## Mg2CdO3 (Cc), neutral O vacancy (site 1 of 3), 36-atom cell
HSE06 results
computed widest DOS gap near the Fermi level EF: 2.530 eV
computed electronic gap between occupied and empty levels: 2.530 eV

## orthorhombic titanium nitride Ti4N (Cmmm), neutral Ti vacancy (14-fold site), in the titanium-rich limit, using a cell of 30 atoms
LDA results
remark: doubtful: it includes the strain energy of another functional's geometry
E_form: 3.50 eV

## monoclinic antimony sulfide iodide (C2/m), Te substituting for I, on 1 of 12 sublattice sites
r²SCAN+D3(BJ) results
unit cell dimension a: 12.62 Å
lattice parameter b: 4.077 Å
c: 8.899 Å
mean dopant–neighbour distance over the 2 closest atoms: 2.932 Å
volume change per atom: -0.088 %

## monoclinic titanium tantalum oxide TiTaO4(001) surface (P2/c), slab thickness = 7.5 Å
v2-sregTM results
electronic density of states near the Fermi level (within about 0.2 eV): 0.347 states/eV per atom
spin polarization near the Fermi level: 92.19 %
largest single-site spin moment (m_max): 0.954 μ_B

## Fe2Zr3Si4 (C2/m), (010) surface, 5.8 Å film
PBEsol results
total magnetic moment per atom: 0.26 μB per atom

## tetragonal Sc-Ag compound ScAg8 (I4/mmm)
HSEsol results
electronic density of states near the Fermi level (within about 0.2 eV): 0.352 states/eV per atom

## monoclinic beryllium cadmium mercury telluride BeCdHgTe3 (Cm), neutral Hg vacancy, 36-atom supercell, elemental reference states
r²SCAN+SOC results
remark: doubtful: it includes the strain energy of another functional's geometry
E_form: 1.61 eV

## orthorhombic dicalcium germanate (Fddd)
optB86b-vdW results
formation energy from the elements: -2.76 eV atom⁻¹

## monoclinic aluminum zirconium carbide Al4Zr2C5 (C2/m), Se substituting for C (next to 6 Zr), on 1 of 15 sublattice sites
r2SCAN results
electronic density of states near the Fermi level (within about 0.4 eV): 0.140 states/eV per atom

## monoclinic Al2Si2O7(010) surface (P2_1/c), slab thickness = 4.7 Å
SevenNet-l3i5 (machine-learned potential) results
surface energy per unit area: 0.81 J/m^2

## Nb-Pd compound NbPd, (100) slab, roughly 9 angstroms thick, using the ordered phase's crystallographic axes, outermost niobium atoms replaced by vanadium
r2SCAN results
total magnetic moment per atom: 0.66 μB per atom

## hexagonal ordered Cr2In0.5Al0.5C(11-20) surface (P-6m2), slab thickness = 5.7 Å
HSE06 results
remark: doubtful
WF: 4.13 eV